Calculated properties

The reaction O-H* + HfCl4 → O-HfCl3* + HCl at a full inhibitor layer of pinacolborane (bound by HBpin + H* → BC6H12O2* + H2; 3.3 per nm²), less one molecule per cell, on amorphous HfO2 with 6.7 OH per nm² (1.19 nm² cell, gas at 10 Pa) was studied in transition-state theory on ωB97M-V//r2SCAN+rVV10 (remark: not checked against measurements; from a constrained structure, not a true saddle; one patch of a glass that a learned potential made; the rate leaves out the wait in a deeper state, so may be far too fast; the top may be a constrained point on the way into the layer; with estimated vibrations), where its log10 of the net rate per site in s⁻¹ at 150 °C, ignoring competing reactions equals 4.2, its log10 of the net rate per site in s⁻¹ at 250 °C, ignoring competing reactions equals 4.1 and its log10 of the net rate per site in s⁻¹ at 350 °C, ignoring competing reactions equals 4.1.
The reaction [CH3O]* + Ru(tmm)(CO)3 → [CH3O]Ru(tmm)(CO)2* + CO (Ru(tmm)(CO)3 = tricarbonyl(trimethylenemethane)ruthenium) at a full inhibitor layer of trimethoxy(phenyl)silane (bound by SiPh(OMe)3 → SiC8H11O2* + CH3O*; 1.1 per nm²) on clean (100)-oriented TiN surface (1.78 nm² cell, gas at 10 Pa) was studied in transition-state theory on optB88-vdW//r2SCAN+rVV10 (remark: not checked against measurements; from a constrained structure, not a true saddle; with estimated vibrations), where its log10 of the net rate per site in s⁻¹ at 150 °C, ignoring competing reactions equals -14.0, its log10 of the net rate per site in s⁻¹ at 250 °C, ignoring competing reactions equals -11.9 and its log10 of the net rate per site in s⁻¹ at 350 °C, ignoring competing reactions equals -10.4.
The reaction Cu(hfac)2 → Cu(hfac)* + hfac* (Cu(hfac)2 = bis(hexafluoroacetylacetonato)copper) on bare Ru(0001) surface (1.57 nm² cell) was studied in r2SCAN+rVV10 (remark: not checked against measurements), where its reaction energy from the separated reactants to the adsorbed products equals -4.77 eV.
Within optB88-vdW//r2SCAN+rVV10, the reaction MoCl5 → MoCl4* + Cl* at a full inhibitor layer of octylphosphonic acid (bound by OctPO3H2 → PC8H18O3* + ½ H2; 5.4 per nm²) on bare W(110) surface (1.48 nm² cell) (remark: not checked against measurements; an inhibitor lifts off the surface, over an unknown barrier; from a constrained structure, not a true saddle; includes a rearrangement of the surface; the adsorbed precursor is ionized, so this holds only at about one per cell; the inhibitors move aside, over an unknown barrier; the top may be a constrained point on the way into the layer) is found to have a barrier height measured from the adsorbed state of 2.42 eV.